We ran transition-state theory on rev-vdW-DF2//r²SCAN+rVV10 on the reaction aniline → NHPh* + H* (by N-H scission, opening one of the surface's Si-O bonds) on dehydrated a-SiO2 (1.4 free OH nm⁻², strained and exposed Si) (supercell area 1.45 nm², p_gas = 10 Pa) (remark: this method missed its lab check on sticking probabilities; one patch of a glass that a learned potential made; the product can fall back, so it assumes a further step that takes 1 s; the slab has a lower form) and found that its log10 of the net rate per site in s⁻¹ at 150 °C, ignoring competing reactions is 3.1, its log10 of the net rate per site in s⁻¹ at 250 °C, ignoring competing reactions is 2.5, its log10 of the net rate per site in s⁻¹ at 350 °C, ignoring competing reactions is 0.3 and its log10 of the net rate per site in s⁻¹ at 450 °C, ignoring competing reactions is -1.6.